Computed values

[r2SCAN] tetragonal CuPt4Sr2Sb3 in P-4m2, No. 115: mean Bader charge (Sr) = 1.45 e, mean Bader charge (Pt) = -1.03 e, mean Bader charge (Cu) = 0.16 e, mean Bader charge (Sb) = 0.36 e
[r2SCAN shifted to the HSE06 gap] monoclinic BiSO3F in P21/m, No. 11: refractive index at long wavelengths = 1.81, electronic permittivity = 3.29, refractive index at 589 nm = 1.85, birefringence at long wavelengths = 0.134, birefringence at 589 nm = 0.144, Abbe number = 30
[r2SCAN+rVV10 shifted to the HSE06 gap] rhombohedral Ba3As2 in R-3c, No. 167: refractive index at long wavelengths = 2.65, electronic permittivity = 7.03, refractive index at 589 nm = 3.54, birefringence at long wavelengths = 0.140, birefringence at 589 nm = 0.762, onset of direct absorption at 1 per μm = 1.55 eV
[r2SCAN] rhombohedral Zr4AmLa3O14 in R-3m, No. 166: nearest neighbours (Zr–O) = 2.10 Å, nearest neighbours (Am–O) = 2.28 Å, nearest neighbours (La–O) = 2.35 Å
[r2SCAN] tetragonal Al2AuAgLa in I-4m2, No. 119: mean Bader charge (La) = 1.56 e, mean Bader charge (Ag) = -1.19 e, mean Bader charge (Au) = -1.99 e, mean Bader charge (Al) = 0.82 e
[r2SCAN] Sc2Cu3Au in P4mm: interband ε2 (0.5 eV) = 21, interband ε2 (0.75 eV) = 11, interband ε2 (1 eV) = 11, interband ε2 (1.25 eV) = 17, interband ε2 (1.5 eV) = 15, interband ε2 (2 eV) = 15
[r2SCAN] cubic MnNi3S4 in P-43m, No. 215: magnetisation = 0.069 T, spin polarisation at Fermi level = -56 %
[r2SCAN] tetragonal Al4Cu9Sr in I4/mcm, No. 140: mean Bader basin volume (Sr) = 18.1 Å³, mean Bader basin volume (Cu) = 16.2 Å³, mean Bader basin volume (Al) = 9.3 Å³